Calculated properties

HSE predicts that the ($\mathrm{Cu_{i}}$–$\mathrm{Al_{Hf}}$) defect complex in monoclinic HfO$_2$ in No. 14 (charge +3, spin 1/2, about C1 symmetry, nucleus: Cu with 5 O at 1.80 to 2.36 Å, 1 Al at 2.53 Å and 1 Hf at 2.68 Å, part of the defect, 3.24 Å from the atom with the most spin) (remark: not checked against measurements) has a quadrupole coupling eQVzz/h of ⁶³Cu of 87.4 MHz and a field-gradient asymmetry η of 0.04.
r2SCAN on HSE06 geometries predicts that the ($\mathrm{Cu_{i}}$–$\mathrm{Mg_{Al}}$) defect complex in α-Al$_2$O$_3$ (charge -1, spin 1/2, about C3 symmetry, nucleus: Cu with 2 Al at 2.12 to 2.35 Å and 6 O at 2.14 to 2.18 Å, part of the defect, 2.12 Å from the atom with the most spin) (remark: not checked against measurements; this charge is never the stable one) has a quadrupole coupling eQVzz/h of ⁶³Cu of -7.87 MHz.